Q: What does r²SCAN + T-matrix give for O at an interstitial site (O_i) in C in Fd-3m (neutral charge state) (remark: not checked against measurements; rough, as an atom is too loosely held to be harmonic)?
A: The lowest resonant phonon-scattering frequency (sharp or broad, from the scattering phase shifts) is 3.6 THz.